We ran r²SCAN+rVV10 on a surface W atom (bonded to H and 10 W; level with the adsorbate-free surface's top heavy atom; one of 2 alike) beside reacted HCl (split into Cl (on W) and H (on W)) on pristine W(110) (adsorbed at a surface density of 0.88 × 10¹⁴ per cm²) (remark: other products may be lower) and found that its W–H bond length is 1.92 Å, its shortest W–W bond is 2.66 Å and its longest W-W bond distance is 3.18 Å.